DFT results

Calculations on a pair made of a substitutional calcium impurity at the hafnium site and a substitutional tungsten impurity at the hafnium site (CaHf–WHf) in monoclinic HfO₂ (charge -2, spin 1, about C1 symmetry, nucleus: Ca with 7 O at 2.20 to 2.42 Å, part of the defect, 3.29 Å from the atom with the most spin) with PBEsol on HSE06 geometries yield a ⁴³Ca quadrupolar coupling constant CQ of -1.81 MHz and a Voronoi spin population of the atom of 0.002 electrons.